First-principles data

At the WC level, LuWF6 (Fm-3m) (on the lattice of ScWF6) shows a near-Fermi-level density of states (DOS, window half-width ≈ 0.2 eV) of 1.480 states/eV per atom.

At the AM05 level, B₄SbAsP₂ (No. 6) (+3% shear, axes [010] and [001]) shows a calculated lowest direct band-gap energy E_dir of 0.553 eV.

At the HSE06+D3(BJ) level, Ca₂CrO₃Cl (No. 129) (remark: doubtful: it includes the strain energy of another functional's geometry) shows a ΔH_f of -2.78 eV/atom.

At the DFT (PBEsol) level, RbICl2 (P63/mmc) shows a CBM effective mass of 0.96 m0.

According to BEEF-vdW, CuSnBi (I4mm) has a ΔH_f of 0.14 eV/atom.

According to OFR2, Co3CuNi4 (P4/mmm) (remark: doubtful: it includes the strain energy of another functional's geometry) has a ΔH_f of 0.00 eV/atom.

At the DFT (PBEsol) level, BaMn₂NP (No. 63) (remark: not the ground state) shows a magnetic moment of 0.49 Bohr magnetons per atom.

According to DFT (PBEsol), Ba2CdSe2F2 (P-4m2) (+3.6% shear strain between [100] and [001]) has a CBM effective mass of 0.29 m0.

According to PBEsol+SOC, cesium nickel trifluoride (No. 221) (remark: not the ground state) has a magnetic moment of 0.40 Bohr magnetons per atom. Experimentally, CsNiF3 (phase not stated) has a saturation moment per atom of 0.12 μB (4.2 K, not the form ordering near 2.7 K).

According to hybrid DFT (HSE06), Cd3Ga3Si2SbO14 (P321) has a calculated lowest direct band-gap energy E_dir of 4.057 eV and a median energy of optical transitions of 11.81 eV.

According to DFT (PBEsol), Sr2NiO3Br (P4/nmm) has a minimum optical phonon frequency ω_min at the Γ point (imaginary modes negative) of 38.53 1/cm.

According to PET-MAD-S 1.6 (machine-learned potential), a free-standing 2D crystal of ordered GeSe₀.₅Te₀.₅ (+1.5% uniaxial strain along the shortest lattice vector) (remark: doubtful: it relaxed to a cell whose proportions differ from the given one's by over 8%) has an E_strained − E_unstrained of 1.317 meV atom⁻¹ and a uniaxial stress as force per unit width (positive for tension) of 0.471 N/m.